Calculated properties

| compound | case | theory | remark | ⁷¹Ga quadrupolar coupling constant C_Q [MHz] |
|---|---|---|---|---|
| a-InGaZnO$_4$ cooled at a rate of 3 × 10¹² K/s | Ga atom (bonded to 4 O; 3.46 Å from the defect) at an O vacancy holding one H (charge +1; as H on metal; the missing O was bonded to 2 In and 1 Zn; nearest metals Zn at 2.1 Å, In at 2.1 Å, In at 2.1 Å, Ga at 3.0 Å and Zn at 3.5 Å) | HSE06 on r²SCAN geometries | such values missed their lab check; a learned potential made the glass | 17.9 |